{"compound": "diamond cubic Si", "space_group": "Fd-3m", "system": "B on Si's site next to N on Si's site, charge -1, spin 1/2, about C3v symmetry, nucleus: Si with 4 Si at 2.35 to 2.36 Å, 3.42 Å from the atom with the most spin, mean of 3 alike", "method": "HSE", "remark": "sensitive to the k-mesh", "site spin magnetisation (Voronoi-cell integration) [electrons]": 0.031, "site-projected net spin of s character (PAW sphere) [electrons]": 0.006, "p-orbital spin population in the atom's PAW sphere [electrons]": 0.006, "d-orbital spin population in the atom's PAW sphere [electrons]": 0.001}
{"compound": "the gas-phase dissociative ionization e⁻ + Pd(CO) → Pd⁺ + CO + 2 e⁻", "method": "CCSD(T)//ωB97X-D3(BJ)", "remark": "not checked against measurements; a large triples correction", "thermodynamic energy threshold E_thr at 0 K [eV]": 10.10}
{"compound": "SiC", "space_group": "F-43m", "system": "in tension along [110], other stresses relaxed", "method": "GGA-PBEsol", "remark": "not checked against measurements", "nominal tensile strain at the stress maximum [%]": 30}
{"compound": "Ta(NMe2)5 adsorbed on bare Ir(111)", "system": "associative (non-dissociative) adsorption at 0.98 nm⁻²", "method": "rev-vdW-DF2", "remark": "partly dissociated, with a bond stretched by over 18%", "shortest interfacial Ta-Ir bond, adsorbate Ta to substrate Ir [Å]": 2.74}
{"compound": "pristine surface of amorphous InGaZnO₄", "system": "surface In atom (bonded to 3 O, and to O of the adsorbate; 1.5 Å below the adsorbate-free surface's top heavy atom) beside reacted H2O (split into OH (on Ga and In) and H (on O)), adsorbate coverage of 0.86 per nm²", "method": "PBEsol ΔSCF on r2SCAN+rVV10 geometries", "remark": "its lab check passed, but had no case like this; one small patch, and a learned potential made the glass; other products may be lower", "In 3d5/2 binding energy shift relative to the substrate peak [eV]": 0.78}
{"compound": "perovskite modification of PbTiO₃", "system": "(001) epitaxial film at a biaxial misfit strain of -1%, P4mm phase, pseudocubic axes chosen so that a ≤ b", "method": "PBEsol on r2SCAN+rVV10 geometries", "remark": "not checked against measurements; functionals give different space groups", "mean Born effective charge Z*_aa of Pb [e]": 3.75, "average Born effective charge of Pb along the b axis [e]": 3.75, "average Born effective charge of Pb along the c axis [e]": 3.48, "mean Born effective charge Z*_aa of Ti [e]": 6.23, "average Born effective charge of Ti along the b axis [e]": 6.23, "average Born effective charge of Ti along the c axis [e]": 5.56}
{"compound": "gaseous Hf(NH2)3(NMe2)", "system": "name: triamido(dimethylamido)hafnium", "method": "binary-encounter-Bethe (BEB) theory on Hartree-Fock orbitals with an ωB97M-V threshold", "remark": "not checked against measurements; Hartree-Fock's electronic state may differ from DFT's", "electron-impact ionisation rate coefficient for Maxwellian electrons at kT = 2 eV [m³/s]": 7.2e-16, "electron-impact ionisation rate coefficient for Maxwellian electrons at kT = 3 eV [m³/s]": 4.8e-15, "electron-impact ionisation rate coefficient for Maxwellian electrons at kT = 5 eV [m³/s]": 2.8e-14, "electron-impact ionisation rate coefficient for Maxwellian electrons at kT = 10 eV [m³/s]": 1.4e-13}
{"compound": "InP (110) surface, bare before adsorption, with 1.4 × 10¹⁴ Cl atoms/cm² adsorbed", "system": "simulation cell with a 1.47 nm² cross-section parallel to the surface", "method": "r2SCAN+rVV10", "remark": "this method missed its lab check on level shifts", "highest occupied state of the slab's upper half relative to the vacuum level [eV]": -5.83, "conduction band minimum of the slab's upper half relative to vacuum [eV]": -4.36}
{"compound": "P21/c phase of ZrO₂", "system": "polar-phase (001) in-plane lattice, ε_∥ = -1%, this phase in its lowest-energy epitaxial orientation", "method": "r2SCAN+rVV10", "effective coordination number (ECN) of Zr": 6.7, "mean bond length around Zr [Å]": 2.132, "effective coordination number (ECN) of O": 3.4, "mean bond length around O [Å]": 2.132}
{"compound": "the gas-phase reaction BiH2(nPr) → BiH2 + nPr", "method": "PBE0-D3(BJ)", "d_reactant(Bi-C), leaving ligand [Å]": 2.261, "Σ(Wiberg-Mayer bond orders) to the leaving ligand": 0.95, "relaxed force constant (1/compliance constant) of the scissile bond [N/m]": 173, "Σq_Bader over the atoms of the leaving ligand, reactant state [e]": -0.26, "electronic dissociation energy to unrelaxed fragments [kJ/mol]": 240}
{"compound": "clean (0001) surface of ruthenium", "system": "F atom (bonded to 3 Ru of the surface; one of 3 alike) of reacted ClF3 (split into Cl (on Ru) and 3 × F (on Ru)), adsorbate coverage of 0.99 per nm²", "method": "RPBE ΔSCF on r2SCAN+rVV10 geometries", "remark": "not checked against measurements; other products may be lower", "F 1s binding energy shift relative to the average over inequivalent F atoms bonded to Cl in gas-phase ClF₃, with the adsorbate-free surface's work function added [eV]": -4.91}
{"compound": "Si₂Cl₆ on the hydroxylated (0001) face of alpha-phase Al₂O₃ bearing 15.3 bridging OH nm⁻²", "system": "associative (non-dissociative) adsorption at 0.73 nm⁻²", "method": "ωB97M-V//r2SCAN+rVV10", "remark": "not checked against measurements; partly dissociated, with a bond stretched by over 18%; a bond of the surface opens", "binding energy to the surface (negative if bound) [eV]": -0.95}